crystal  space group  case  functional  remark  result
NiCu2Al2  Cm  -  EAM (force field)  -  K_0 82 GPa
Bi₂Se₂Te  R3m  ultrathin sheet, 2 layers  PBEsol+D3  doubtful  VBM depth below vacuum 5.02 eV
RhNi₅Cu₆  P2/m  (001) facet, 12.3 Å film  DFT-PBEsol  -  total magnetic moment per atom 0.14 μ_B/atom
Co4In3Sn4Pb  Amm2  -  DFT-HSE06  doubtful: it includes the strain energy of another functional's geometry  E_f 0.22 eV/atom
La₂PdCuGe₂  P-6m2  neutral Pd self-interstitial (Pdᵢ), 24-atom cell, from the pure elements  SG4  doubtful: it includes the strain energy of another functional's geometry  ΔE_f 0.25 eV
NiAgCu₂  R3m  -  DFT-PBEsol  -  minimum optical phonon frequency ω_min at the Γ point (imaginary modes negative) 38.56 cm⁻¹
zircon-type HfSiO₄  -  (110) facet, 9.3 Å film  vdW-DF-C09  doubtful: it includes the strain energy of another functional's geometry  E_surf 1.74 J m⁻²
TaMnNi3Rh3  Amm2  -  AM05  -  total magnetic moment per atom 0.54 μ_B/atom
Fe₃Co₂Ni₇  C2  -  HSEsol  -  total magnetic moment per atom 1.55 μ_B/atom
Ti₃AlC₂ MAX phase  -  -  PBEsol+SOC  -  density of states within about 0.4 eV of the Fermi energy 0.332 states/eV per atom
rock-salt InN  -  neutral Co interstitial (Coᵢ), 32-atom cell, from the pure elements  SevenNet-l3i5 (machine-learned potential)  -  ΔE_f 2.66 eV
Sc4RuZnGa2  R-3m  Au substituting for Ru, 1 in 4  DFT-PBEsol  -  density of states within about 0.4 eV of the Fermi energy 0.508 states/eV per atom
Ru₂Co₃  Immm  -  HISS  -  calculated bandgap energy 0.00 eV
VB2F8  C2/m  O substituting for F (site 3 of 3), 6.25% O  PBEsol+DMFT  -  largest persistent d-electron local moment in the paramagnet 2.985 Bohr magnetons; maximum equal-time d-shell moment 3.005 Bohr magnetons
CrMnNi6  P4/mmm  neutral Ni vacancy (next to 4 Mn and 8 Ni), 32-atom cell, from the pure elements  DFT-PBEsol  -  ΔE_f 1.94 eV
RaAg₂SnS₄  I222  neutral antisite Sn on the S sublattice (SnS), 32-atom cell, from the pure elements  DFT-r2SCAN  -  ΔE_f 3.27 eV
NiCu  I4₁/amd  (001) facet, 5.2 Å film  DFT-r2SCAN  -  density of states within about 0.2 eV of the Fermi energy 0.835 states/eV per atom; spin polarization near the Fermi level -73.24 %; maximum spin magnetic moment on a single atom 0.793 Bohr magnetons
V₄InC₂As  P-6m2  (11-20) facet, 7.6 Å film  DFT-PBEsol  -  E_surf 2.56 J m⁻²
YMn2PN  Cmcm  (100) surface, 7.1 Å film  r²SCAN+rVV10  -  E_surf 1.96 J m⁻²
YPdGe₂  P2₁/m  -  DFT-r2SCAN  -  density of states within about 0.2 eV of the Fermi energy 0.307 states/eV per atom
V₂Rh₉Al  P4/mmm  Zn-on-Al substitution (Zn_Al), 1 in 4  DFT-r2SCAN  -  density of states within about 0.4 eV of the Fermi energy 0.773 states/eV per atom
TiNiAl₆  C2/m  (010) facet, 3.9 Å film  DFT-r2SCAN  doubtful  vacuum work function 4.36 eV
Pt₄Pd₃  Immm  -  EAM (force field)  without LO-TO splitting  highest-frequency Γ mode without LO–TO splitting 199 cm⁻¹
zinc-blende AlAs  F-43m  neutral vacant As site (VAs), 54-atom cell  mBJ  doubtful: the moment doesn't fit the electron count, so bands are partly filled on this k-mesh  total magnetization of the cell 0.750 Bohr magnetons; maximum spin magnetic moment on a single atom 0.030 Bohr magnetons